Computed values

[ωB97X-D3(BJ)] gaseous TiCp(OMe)3⁺, doublet, cation of: (cyclopentadienyl)trimethoxotitanium: smallest O–Ti–O bond angle = 107 °, ∠(O–Ti–O)_max = 113 °